First-principles data

NbMoS4 (P-6m2), Sb-for-Nb substitution (SbNb), under +3% of biaxial strain in the (0001) plane, 1 in 4 by PBE+D3(BJ) => a-axis length 3.323 Å, unit-cell parameter c 11.91 Å, mean dopant–neighbour distance over the 6 closest atoms 2.611 Å, relative variation of the volume per atom 0.234 %
ordered Hf0.5Zr0.5O2 (P-4m2), under +2.4% of biaxial strain in the (001) plane by PBE => a-axis length 3.698 Å, unit-cell parameter c 5.217 Å
Ge2Si (P3m1), Ga-for-Si substitution (GaSi) (site 3 of 4), 25% Ga by PBEsol => a-axis length 3.965 Å, unit-cell parameter c 19.60 Å, mean dopant–neighbour distance over the 4 closest atoms 2.463 Å, relative variation of the volume per atom 1.414 %
ordered Mg0.5Zn0.5Cl2, 2D slab by PBE => a-axis length 3.636 Å, unit-cell parameter b 6.293 Å, mean NN distance 2.499 Å, geometric thickness (center to center of the outermost atoms) 2.754 Å, average distance from Mg to its 6 nearest neighbors 2.520 Å
ordered In0.8Ga0.2As (R3m) by PBEsol => a-axis length 4.249 Å, unit-cell parameter c 52.08 Å, ρ 5.527 g/cm^3, mean NN distance 2.579 Å, minimum atomic pair distance r_min 2.455 Å
tetragonal InTe (I4/mcm) by PBE => a-axis length 8.629 Å, unit-cell parameter c 7.231 Å, ρ 5.981 g/cm^3, mean NN distance 3.049 Å, minimum atomic pair distance r_min 2.861 Å [observed: a = 8.437, c = 7.139 Å (TlSe type, tetragonal), density = 6.29 g/cm³ (tetragonal)]
ScAu2 (I4/mmm) by PBE => a-axis length 3.572 Å, unit-cell parameter c 8.836 Å, ρ 12.93 g/cm^3, mean NN distance 2.887 Å, minimum atomic pair distance r_min 2.878 Å [observed: a = 3.508, c = 8.725 Å (MoSi2 type)]
MgAl (R-3m), In-for-Al substitution (InAl), 1 in 16 by PBE => a-axis length 3.080 Å, unit-cell parameter c 14.49 Å, mean dopant–neighbour distance over the 12 closest atoms 3.112 Å, relative variation of the volume per atom 1.591 %
Ag3Zn3Ga2 (Amm2), Li-for-Zn substitution (LiZn) (site 1 of 2), 1 in 12 by PBEsol => a-axis length 4.588 Å, unit-cell parameter b 5.688 Å, unit-cell parameter c 9.512 Å, mean dopant–neighbour distance over the 12 closest atoms 2.783 Å, relative variation of the volume per atom -0.406 %
ordered Mg0.5Zn0.5S0.75Se0.25 (P3m1) by r2SCAN => a-axis length 3.958 Å, unit-cell parameter c 12.92 Å, ρ 3.359 g/cm^3, mean NN distance 2.398 Å, minimum atomic pair distance r_min 2.333 Å
Ga3BAs4 (P-43m) by PBE => a-axis length 5.531 Å
Co2NiCu2Al5 (P4mm), Si-for-Al substitution (SiAl) (site 2 of 5), 20% Si by PBEsol => a-axis length 2.880 Å, unit-cell parameter c 14.33 Å, mean dopant–neighbour distance over the 14 closest atoms 2.632 Å, relative variation of the volume per atom -0.960 %
ordered Hf0.6Zr0.4N (Immm) by PBEsol => a-axis length 3.192 Å, unit-cell parameter b 4.517 Å, unit-cell parameter c 16.00 Å
Ba2ZrSnO6 (P4/mmm), In substituting for Sn, 1 in 4 by PBEsol => a-axis length 4.187 Å, unit-cell parameter c 8.321 Å, mean dopant–neighbour distance over the 6 closest atoms 2.147 Å, relative variation of the volume per atom 1.136 %
Ti2CN (R-3m), O-for-N substitution (ON), 1 in 7 by PBEsol => a-axis length 3.002 Å, unit-cell parameter c 14.78 Å, mean dopant–neighbour distance over the 6 closest atoms 2.183 Å, relative variation of the volume per atom 0.244 %
TaNbN2 (Pmm2), O substituting for N (next to 2 Nb and 4 Ta), 6.25% O by PBEsol => a-axis length 2.868 Å, unit-cell parameter b 2.927 Å, unit-cell parameter c 5.074 Å, mean dopant–neighbour distance over the 6 closest atoms 2.242 Å, relative variation of the volume per atom 0.111 %